Simulation summary

* bare W(110) slab, reaction HfCl4 → HfCl3* + Cl* at a full inhibitor layer of ethanethiol (bound by EtSH → C2H5S* + ½ H2; 6.1 per nm²), A = 1.48 nm² per cell: r2SCAN+rVV10 (remark: an unconfirmed saddle; other bonds change too; the inhibitors move aside, over an unknown barrier) atoms-in-molecules (AIM) charge of the reacting W atom at the transition state 0.27 e, atoms-in-molecules (AIM) charge of the reacting Hf atom at the transition state 2.34 e, atoms-in-molecules (AIM) charge of the reacting Cl atom at the transition state -0.70 e